Computed values

According to DFT-HSE06, an isolated sheet of Pt₂SSe₃ (remark: doubtful) has a VBM depth below vacuum of 6.41 eV.